First-principles data

Formula & Symmetry & System & Functional & Remark & Result & observed \\
\hline
AlF$_6$Y & Fm$\bar{3}$m & - & AM05 & - & one-third of the trace of the high-frequency dielectric tensor 1.954; n$_∞$ (orientational average) 1.398; Δn (n$_e$ − n$_o$) 0.000 & - \\
CaPdSb2O6 & R3 & - & GGA-PBEsol & doubtful & one-third of the trace of the high-frequency dielectric tensor 7.161; n$_∞$ (orientational average) 2.676 & - \\
AlInSrTe$_4$ & P4/nbm & - & GGA-PBEsol & doubtful & one-third of the trace of the high-frequency dielectric tensor 9.315; n$_∞$ (orientational average) 3.052 & - \\
ClFO$_6$Sc$_2$Te$_2$ & Pm & - & r2SCAN+D3(BJ) & - & one-third of the trace of the high-frequency dielectric tensor 3.442; n$_∞$ (orientational average) 1.855 & - \\
AsBiMg$_2$O$_6$ & Cmcm & - & GGA-PBEsol & - & one-third of the trace of the high-frequency dielectric tensor 3.721; n$_∞$ (orientational average) 1.929 & - \\
BaLaO$_6$SrTa & Cm & - & r2SCAN meta-GGA & - & one-third of the trace of the high-frequency dielectric tensor 4.214; n$_∞$ (orientational average) 2.053 & - \\
CaPb$_2$SnTe$_4$ & P4/mmm & - & GGA-PBEsol & doubtful & one-third of the trace of the high-frequency dielectric tensor 25.53; n$_∞$ (orientational average) 5.053 & - \\
CaKRbSb$_2$Sr & Pmm2 & - & r2SCAN+D3(BJ) & - & one-third of the trace of the high-frequency dielectric tensor 5.435; n$_∞$ (orientational average) 2.331 & - \\
GaInO$_4$Zn & R3m & uniaxial ε_[1$\bar{1}$00] = +1.5%, ε$_⊥$ = 0 & GGA-PBEsol & doubtful & one-third of the trace of the high-frequency dielectric tensor 4.690; n$_∞$ (orientational average) 2.166 & unstrained GaInO4Zn (phase not stated): electronic permittivity 3.6 \\
LuTiNO2 & I212121 & on the lattice of LaTiNO2 & GGA-PBEsol & - & one-third of the trace of the high-frequency dielectric tensor 8.141; n$_∞$ (orientational average) 2.853 & - \\
Li2AlInSeS3 & P1 & - & GGA-PBEsol & - & one-third of the trace of the high-frequency dielectric tensor 5.008; n$_∞$ (orientational average) 2.238 & - \\
CsKNb$_2$O$_6$ & R3m & - & r2SCAN meta-GGA & - & one-third of the trace of the high-frequency dielectric tensor 4.582; n$_∞$ (orientational average) 2.141; Δn (n$_e$ − n$_o$) -0.156 & - \\